According to PBEsol ΔSCF on r²SCAN+rVV10 geometries, an N atom (in C8H24N4Ta; bonded to 2 C and Ta; one of 4 alike) of the adsorbed product of the step O-H* + Ta(NMe2)5 → O-Ta(NMe2)4* + HNMe2 on hydroxylated anatase TiO2(001) surface (4.7 terminal OH/nm²) (adsorbed at an areal density of 0.78/nm²) (remark: not checked against measurements; the real surface's full reconstruction is left out; the product may have lower forms) has a ΔBE(N 1s) referenced to N with 2 C neighbors and one Ta neighbor in gaseous Ta(NMe2)5, 5-atom average of 0.77 eV.

According to r²SCAN ΔSCF, Mg on Al's site next to Ti on Al's site in wurtzite AlN (P63mc) (charge 0, atom: N with 1 Ti at 1.87 Å, 2 Al at 1.88 Å and 1 Mg at 2.07 Å, 1.9 Å from the defect) (remark: such values missed their lab check) has a N 1s core-level shift (CLS) referenced to the ideal bulk crystal of -0.11 eV, an initial-state component of the nitrogen 1s XPS chemical shift, referenced to the defect-free host of 0.24 eV and a final-state relaxation contribution to the N 1s BE shift from the perfect-lattice value of -0.35 eV.

According to r²SCAN ΔSCF on r²SCAN+rVV10 geometries, an N atom (bonded to 2 C and Zr; one of 2 alike) of intact adsorbed ZrCp(NMe2)3 on amorphous Si3N4 with 4.3 NH2 and 4.3 NH per nm² (coverage 0.86 per nm²) (remark: not checked against measurements; one small patch, and a learned potential made the glass; the surface is metastable, as it has a lower form; partly dissociated, with a bond stretched by over 18%; a bond of the surface opens) has a N 1s core-level shift (CLS) vs. gas-phase CpZr(NMe2)3 N bonded to 2 C and Zr, mean of 3 alike atoms of -0.46 eV, an initial-state part of the N 1s shift (relative to N bonded to 2 C and Zr in gaseous ZrCp(NMe2)3, a mean over 3 such atoms) of 0.47 eV and a final-state (screening) part of the N 1s shift (relative to N bonded to 2 C and Zr in gaseous ZrCp(NMe2)3, a mean over 3 such atoms) of -0.93 eV.

At the HSE06 ΔSCF on r²SCAN geometries level, N on O's site next to Sc on Mg's site in MgO (Fm-3m) (charge 0, atom: N with 1 Sc at 2.00 Å and 5 Mg at 2.10 Å, part of the defect) (remark: such values missed their lab check) shows a N 1s binding energy minus that of nitrogen substituting for oxygen in charge state -1 of 1.06 eV.

According to PBEsol ΔSCF on r²SCAN+rVV10 geometries, an N atom (bonded to 3 Pt of the surface) of adsorbed atomic N on clean Pt(111) surface (adsorbed at an areal density of 0.94/nm²) (remark: not checked against measurements) has a work-function-corrected N 1s binding energy shift vs. N with 3 bonded H neighbours in NH3 vapour (Φ of the adsorbate-free surface added) of -1.95 eV.

At the PBEsol ΔSCF on r²SCAN+rVV10 geometries level, an N atom (in C2H9N2Si; bonded to 2 C and Si; accepting an H bond from O) of the adsorbed product of the step O-SiH(NMe2)2* + NH3 → O-SiH(NH2)(NMe2)* + HNMe2 (earlier: SiH(NMe2)3 binds at O-H and loses NMe2 as HNMe2) on OH-terminated α-cristobalite SiO2(101) bearing 4.9 single Si–OH groups per square nanometer (adsorbed at an areal density of 0.61/nm²) (remark: not checked against measurements; the product may have lower forms) shows a ΔE_B(N 1s) relative to gas-phase 3DMAS (N bound to 2 C and Si) of 0.62 eV.

According to HSE06 ΔSCF, an N atom (bonded to 2 Si at 1.62 to 1.65 Å with an angle of 132°; 3.8 Å from the defect's centre; 2.6 Å into the amorphous Si3N4 from the interface) at a Si dangling bond (backed by two N and one O) with As in place of the Si (charge -2; at the interface) in a stack of SiO2-covered Si3N4 (remark: atoms' shifts narrowly missed their lab check; one small model of the interface) has a ΔBE (N 1s, same atom, with defect minus without) of -3.05 eV.

At the HSE06 ΔSCF level, an N atom (bonded to 4 Ga at 1.90 to 2.01 Å; 2.3 Å from the defect's centre; 6.0 Å into the GaN from the interface at the N face (000-1) of GaN) at interstitial H (charge -1; 4.6 Å into the GaN from the interface at the N face (000-1) of GaN) in a stack of Si3N4 on the polar planes of GaN (remark: atoms' shifts narrowly missed their lab check; one small model of the interface) shows a ΔBE (N 1s, same atom, with defect minus without) of -0.72 eV.

According to r²SCAN ΔSCF on HSE06 geometries, an N atom (bonded to 1 N at 1.26 Å and 2 Ga at 2.01 to 2.11 Å; 1.6 Å from the defect's centre; 4.6 Å into the GaN from the interface at the Ga face (0001) of GaN) at a Ga vacancy (charge +3; 6.1 Å into the GaN from the interface at the Ga face (0001) of GaN) in a stack of Al2O3/GaN(0001) interface (remark: atoms' shifts narrowly missed their lab check; one small model of the interface; the glass has partly ordered; atoms move off their sites) has a ΔBE (N 1s, same atom, with defect minus without) of 2.67 eV.

According to r²SCAN ΔSCF on r²SCAN+rVV10 geometries, an N atom (bonded to 2 C and Si) of intact adsorbed SiMe2(NMe2)2 on clean (110)-oriented InP surface (adsorbed at an areal density of 0.68/nm²) (remark: not checked against measurements) has a N 1s XPS chemical shift vs. N bonded to 2 C and one Si in gas-phase BDMADMS of 0.06 eV, a N 1s BE shift (initial-state only, vs. N bound to 2 C and Si in (Me2N)2SiMe2 gas) of 1.29 eV and a final-state (FS) component of the N 1s core-electron binding energy shift from N coordinated by 2 C and one Si in gas-phase bis(dimethylamino)dimethylsilane (BDMADMS) of -1.23 eV.

At the HSE06 ΔSCF on r²SCAN+rVV10 geometries level, an N atom (in C6H17HfN2O; bonded to 2 C and Hf; one of 2 alike) of the adsorbed product of the step O-Hf(NEtMe)3* + H2O → O-Hf(NEtMe)2(OH)* + HNEtMe (earlier: Hf(NEtMe)4 binds at O-H and loses NEtMe as HNEtMe) on amorphous Ta2O5 surface at a coverage of 4.7 OH per nm² (adsorbed at an areal density of 0.79/nm²) (remark: not checked against measurements; one small patch, and a learned potential made the glass; the surface is metastable, as it has a lower form; the product may have lower forms) shows a XPS chemical shift of N 1s referenced to N bonded to 2 C and one Hf in TEMAHf vapor of -0.68 eV.

According to HSE06 ΔSCF on r²SCAN geometries, the magnesium-vacancy pair (MgB–VN) in boron nitride (F-43m) (charge -2, atom: N with 3 B at 1.49 to 1.51 Å and 1 Mg at 1.90 Å, 1.9 Å from the defect) (remark: such values missed their lab check; the ground state's spin is unsure) has a N 1s core-level shift (CLS) referenced to the ideal bulk crystal of -2.75 eV.